Computed values

Crystal & Symmetry & Case & Functional & Mean Fermi velocity [×10⁵ m/s] \\
\hline
Y2Ni2Sn & Immm & r2SCAN structure, axes a < b < c & r2SCAN + spin-orbit coupling & 4.16 \\
La7Ni16 & I-42m & at the r2SCAN equilibrium geometry & PBEsol & 1.81 \\
Li2AuGa & F-43m & r2SCAN structure & PBEsol & 10.7 \\
Mo2OsB2 & Pnnm & r²SCAN meta-GGA geometry, axes labelled b, a, c from longest to shortest & r2SCAN + spin-orbit coupling & 3.20 \\
Y2Ni2In & Cmmm & r²SCAN meta-GGA geometry, axes labelled b, a, c from longest to shortest & PBEsol & 5.20 \\
Ir6Sn5B2 & P-62m & r2SCAN structure & LAK & 6.27 \\
Ca3Hg2 & P4/mbm & r2SCAN structure & HSE06 & 6.73 \\
Y3Ge5 & Fdd2 & r2SCAN structure, axes a < c < b & LAK & 4.55 \\
Mg3Au & P-3c1 & at the r2SCAN equilibrium geometry & PBEsol & 9.28 \\
A15 V3Co & - & at the r2SCAN equilibrium geometry & HSE06 & 4.96 \\
CaMgPd & Pnma & r2SCAN structure, axes b < a < c & r2SCAN + spin-orbit coupling & 6.86 \\
Ca5Au3 & I4/mcm & at the r2SCAN equilibrium geometry & LAK & 4.45 \\